First-principles data

We ran DFT-PBEsol on NbPdZn<sub>2</sub> in P4/mmm, #123 (remark: doubtful: it relaxed to a cell whose proportions differ from the given one's by over 8%) and found that its θ<sub>D</sub>^el is 324.1 K.
When ordered In<sub>0.5</sub>Al<sub>1.5</sub>BP<sub>3</sub> in P3m1, #156 is calculated with DFT-PBEsol (remark: without LO-TO splitting), the maximum zone-center phonon frequency (no LO-TO splitting) is 701 cm-1.
We ran PET-OMat-S (machine-learned potential) on Nb<sub>2</sub>Cr<sub>3</sub>Mo in R-3m, #166 (+1% (0001) biaxial strain, out-of-plane dimension fixed) and found that its lowest zone-centre optic mode frequency (negative when imaginary) is 149.2 cm-1.
When HfNbV4 in F-43m is calculated with DFT-HSE06 (remark: without LO-TO splitting), the maximum zone-center phonon frequency (no LO-TO splitting) is 240 cm-1.